Si vacancy near the interface of SiO2 on the polar faces of 4H-SiC (model 4), 3.8 Å into the 4H-SiC from interface 2, the C face, (000-1), of 4H-SiC against SiO2, at a site bonded to 4 C by r2SCAN (remark: one site in one model; one charge is only metastable; the same calculation in HSE06 missed its lab check) -> E(-3/-4) − E_V in terms of the 4H-SiC valence band edge 2.91 eV
a-InGaZnO4, O atom (bonded to 1 In, 2 Ga and 1 Zn; 2.93 Å from the defect) at an O vacancy (charge 0; the missing O was bonded to 1 In, 1 Ga and 1 Zn; nearest metals Zn at 1.7 Å, Ga at 1.7 Å, In at 2.5 Å, Ga at 2.6 Å and In at 2.9 Å) by r2SCAN (remark: not checked against measurements; a learned potential made the glass; includes a lasting rearrangement of the glass; with the core hole its sign may differ) -> O 1s BE shift (initial state only) vs. mean O BE of the defect-free film -0.10 eV, initial-state contribution to the O 1s binding energy shift, referenced to the same atom with no defect present 0.10 eV
a-InGaZnO (In:Ga:Zn = 4:2:3), O atom (bonded to 1 In and 2 Ga; 3.15 Å from the defect) at an O vacancy (charge +2; the missing O was bonded to 1 In, 1 Ga and 1 Zn; nearest metals Zn at 2.1 Å, Ga at 2.4 Å, In at 2.5 Å, In at 3.0 Å and Zn at 3.0 Å) by HSE06 on r2SCAN geometries (remark: such values missed their lab check; a learned potential made the glass; the sign means little, as η is near 1) -> ¹⁷O C_Q 3.83 MHz
reaction TiBr4* + Si* → TiBr3* + SiBr* on Si/Ti-terminated C54-TiSi2(131) (axes a < b < c) by optB88-vdW//rev-vdW-DF2 (remark: the same calculation in rev-vdW-DF2 missed its lab check) -> transition-state energy relative to the separately adsorbed reactants 1.05 eV
Ir (fcc) sigma-3 (112)[1-10] symmetric tilt grain boundary containing Al, one solute atom per 0.72 nm² by r2SCAN (remark: only its sign was checked against measurements) -> Rice-Wang ΔW_sep per solute, no solute migration to a better surface site after cleavage (< 0 embrittling) -0.43 eV, solute-induced change in work of separation, without solute migration to a more stable surface site -0.10 J/m^2
fluorinated (010)-oriented beta-phase Ga2O3, fluorine areal density 11.6×10¹⁴ cm⁻², ligand transfer F* + Si(CH3)4 → CH3* + SiF(CH3)3, which hands CH3 to a top Ga atom (originally bonded to 3 F and 2 O), 1.37 nm² cell by RPBE//r2SCAN+rVV10 (remark: not checked against measurements; the surface is metastable, as it has a lower form) -> binding energy of the reactant on the surface before reaction (negative if bound) 0.48 eV, ΔE_rxn (separated reactants → adsorbed products, before desorption) -0.44 eV, overall reaction energy for the lowest-energy surface structure found, separated reactants to separated products -1.00 eV
gas-phase dissociation RhCp(CNMe)⁺ → Rh(CNMe) + Cp⁺, CNMe: methyl isocyanide by ωB97M-V//ωB97X-D3(BJ) (remark: not checked against measurements) -> dissociation energy at 0 K 5.38 eV
wurtzite AlN with Zn on 8.33% of the cation sites and Si on 8.33% of the cation sites, (0001) film at -1% biaxial strain, one quasi-random Al40Zn4Si4N48 cell, lowest unconstrained path found for polarization reversal in 48 formula units by PBEsol (remark: not checked against measurements) -> energy barrier for polarization reversal 91.1 meV per formula unit
silicon (001) (clean, 2x1 reconstruction), band of the rock of SiH3 bonded to Si (mixed with the antisymmetric Si-C stretch of C bonded to four Si; rock of SiH2 bonded to C and Si; the higher in wavenumber of 2 such; one mode per cell) at the reacting site after the step Si2H6(g) → Si2H5* + H* (at the two atoms of one dimer (bare Si and bare C)), 2.4 nm² cell by PBEsol (remark: the product may have lower forms; less sure, as it couples to atoms that were held) -> harmonic frequency 508 cm-1
the reaction H2O* → OH* + H* on Co(0001) by rev-vdW-DF2 (remark: not checked against measurements) -> reaction energy E_rxn, non-interacting separate adsorbates -0.68 eV
an O vacancy in amorphous In-Ga-Zn oxide (In:Ga:Zn = 1:3:6), 154-atom sample no. 1 by HISS + transition-state theory with r2SCAN prefactors (remark: a learned potential made the glass; not checked against measurements) -> E_a of defect diffusion in charge state +2, 100–400 °C 2.02 eV, log₁₀(D₀ / cm² s⁻¹) for charge state +2, 100–400 °C -1.1
bare W(110), surface W atom (bonded to 10 W, and to N of the adsorbate; level with the adsorbate-free surface's top heavy atom) beside intact adsorbed trisilylamine, coverage 0.88 per nm² by r2SCAN ΔSCF on r2SCAN+rVV10 geometries (remark: its lab check passed, but had no case like this; partly dissociated, with a bond stretched by over 18%; at best metastable, as a reacted form is lower) -> W 4f7/2 core-level binding energy relative to E_F (calibrated against one experimental peak) 31.30 eV, W 4f7/2 BE shift from the substrate signal -0.09 eV, initial-state contribution to the W 4f7/2 core-level shift relative to the substrate peak 0.03 eV, screening component of the substrate-referenced tungsten 4f7/2 binding-energy shift -0.12 eV